When a phosphorus substitutional on sulfur (next to 2 Cd, 1 Co and 1 Sb) in CoCdSb<sub>2</sub>S<sub>2</sub> (Pm, monoclinic) (substitution level 1/8) is calculated with rev-vdW-DF2, the density of states within about 0.4 eV of the Fermi level is 0.382 states/eV per atom.
We ran DFT-PBEsol on neutral titanium on the tungsten site in TiWCu (P3m1, trigonal) (cell size N<sub>atoms</sub> = 27) and found that its density of states within about 0.4 eV of the Fermi level is 1.139 states/eV per atom.